{"formula": "reaction Ni(tmeda)Cl2* + SiCl3* → Ni(tmeda)Cl* + SiCl4* on Ni/Si-terminated NiSi(111)", "case": "tmeda: tetramethylethylenediamine", "xc": "RPBE//rev-vdW-DF2", "remark": "the path may rise further; only an estimate, as no saddle converged", "E_act vs. separately adsorbed reactants [eV]": 0.85}
{"formula": "reaction RuH* + H* → Ru* + H2* on Ru/Si-terminated CsCl-type RuSi(110)", "xc": "optB88-vdW//rev-vdW-DF2", "remark": "the same calculation in rev-vdW-DF2 missed its lab check; a lower path, on which other bonds change too, may exist", "E_act vs. separately adsorbed reactants [eV]": 1.35}
{"formula": "conversion of PtCl2(CO)2* + SiCl3* into PtCl(CO)2* + SiCl4* on the Si-terminated PtSi(011) slab (bulk cell with b < a < c)", "xc": "optB88-vdW//rev-vdW-DF2", "remark": "the same calculation in rev-vdW-DF2 missed its lab check; a pose with a barely broken bond is lower; further bonds break past the saddle", "E_act vs. separately adsorbed reactants [eV]": 0.51}
{"formula": "reaction CH3CNCH3* + O* → CH3NCCH2* + OH* on the Ru(10-11) surface", "xc": "r2SCAN+rVV10//rev-vdW-DF2", "remark": "the same calculation in rev-vdW-DF2 missed its lab check", "E_act vs. separately adsorbed reactants [eV]": 1.19}